DFT results

| Compound | Symmetry | Case | Method | Remark | Result |
|---|---|---|---|---|---|
| HfSbBi | P4/nmm | - | PET-OMat-S (machine-learned potential) | - | highest Gamma-point phonon wavenumber of the calculated cell 166.8 cm⁻¹ |
| InSbF6 | C2/m | - | r²SCAN+D3(BJ)-ATM | doubtful | electron effective mass 0.59 m_0 |
| CdZnGeO4 | Pmc2_1 | - | HSE06 | doubtful: it relaxed to a cell whose proportions differ from the given one's by over 8% | calculated minimum direct band gap 2.083 eV; hole conductivity effective mass (directional harmonic mean) 1.925 m_0 |
| ZrSn2Se4Te2 | P3m1 | - | r²SCAN+D3(BJ) | - | atomic volume 27.9 Å³ per atom |
| lithium hydrogen selenide | Cc | +0.8% [001] uniaxial strain | r²SCAN | - | calculated bandgap 3.28 eV |
| Ba2ZnH6 | P-3m1 | - | AFQMC | - | energy of cohesion 2.563 eV per atom |
| tetragonal strontium hafnate | - | biaxially strained by -0.75% in the (110) plane | r²SCAN | - | lowest optical phonon frequency at Γ (imaginary shown as negative) -86.61 cm⁻¹; ⟨ε_∞⟩ 4.087; static refractive index n(0) averaged over directions 2.022 |
| La2Co2AlSi | P4mm | - | PBEsol | - | DOS within ~0.2 eV of E_F 0.651 states/eV per atom |
| Ag2In | Cmcm | biaxially strained by +1.5% in the (001) plane | HISS | - | atomic volume 19.5 Å³ per atom |
| Hf2Zr3NbN6 | P-6m2 | - | LDA | doubtful: it includes the strain energy of another functional's geometry | ΔH_f -2.01 eV per atom |
| Ru2Rh2Co | Immm | - | PBEsol | without LO-TO splitting | highest-frequency Γ mode without LO–TO splitting 242 cm⁻¹ |
| Tl2Ga2S3Te | P3m1 | external pressure of 1 GPa | HISS | - | calculated bandgap 0.92 eV |
| CaAgCuSi2 | I-4m2 | external pressure of 4.5 GPa | HSE06 | - | atomic volume 17.0 Å³ per atom |
| MAX-phase Hf2SnN | - | - | PBEsol | - | lowest optical phonon frequency at Γ (imaginary shown as negative) 53.34 cm⁻¹ |
| Sn3GeO8 | Pmmm | - | HSE06 | - | atomic volume 11.4 Å³ per atom |
| InCdGaF6 | P312 | - | PBEsol | - | electron effective mass 0.50 m_0 |
| ScInAl2N4 | P2/m | biaxially strained by +1% in the (001) plane | PBEsol on HSE06 bands + spin-orbit coupling | - | direction-averaged μ_e at room temperature 128.4 cm² V⁻¹ s⁻¹; average electron mobility in the strained plane at room temperature 128.0 cm² V⁻¹ s⁻¹; electron drift mobility at room temperature, perpendicular to the strain plane 129.3 cm² V⁻¹ s⁻¹; Tr(μ_h)/3 at room temperature 78.62 cm² V⁻¹ s⁻¹; hole mobility at room temperature averaged over directions in the strained plane 41.14 cm² V⁻¹ s⁻¹; hole mobility μ_h normal to the plane of strain at room temperature 153.6 cm² V⁻¹ s⁻¹ |
| AgAuS | P2_1/m | - | r²SCAN | - | atomic volume 22.8 Å³ per atom |
| SrPd2Ga3 | P6/mmm | - | PBEsol | - | DOS within ~0.2 eV of E_F 0.559 states/eV per atom; Voigt–Reuss–Hill shear modulus 41.58 GPa; Young's modulus (Voigt–Reuss–Hill average) 109.0 GPa; C11 136.3 GPa; C12 54.52 GPa; C13 78.54 GPa |
| TaAg2Cu3 | P4mm | - | PBEsol | - | ΔH_f 0.13 eV per atom |
| K2NaTaO8 | I-42m | - | AM05 | - | C11 88.78 GPa; C12 17.67 GPa; C13 20.87 GPa; C33 38.29 GPa; C44 7.33 GPa |
| Sb2Ti4O11 | C2/m | - | r²SCAN | - | electron effective mass 1.45 m_0 |
| Ga4PAs2Sb | R3m | - | r²SCAN | - | atomic volume 23.6 Å³ per atom |
| Zn3Ga2Se6 | R3 | +2% [0001] uniaxial strain | PET-OMAD-S (machine-learned potential) | - | atomic volume 23.7 Å³ per atom |